a mean-field microkinetic model on optB88-vdW//rev-vdW-DF2 (worse than guessing on published processes) predicts that thermal ALD of copper films on the Cu(111) substrate by sequential exposures to [Cu(acac)2] and N2H4 (doses: 10 Pa for 2 s then 100 Pa for 10 s, with 5 s purges, acac: acetylacetonate) (remark: this model missed its lab check; the precursor already loosens a ligand as it lands; the model has no sink for the precursor's carbon, so any that stays limits growth; no sign that the precursor is stable) has a highest temperature of the ALD window (scanned from 50 to 400 °C) of 400 °C.

a mean-field microkinetic model on r2SCAN+rVV10//rev-vdW-DF2 (worse than guessing on published processes) predicts that Pt growth on Pt(111) by thermal ALD, half-cycle A: Pt(CH3)2(CO)2, half-cycle B: H2O (doses: 10 Pa for 2 s then 100 Pa for 10 s, with 5 s purges) (remark: this model missed its lab check; the model has no sink for the precursor's carbon, so any that stays limits growth; no sign that the precursor is stable; saturation is unsure, as dense layers rebuild the surface) has a highest temperature of the ALD window (scanned from 50 to 400 °C) of 400 °C.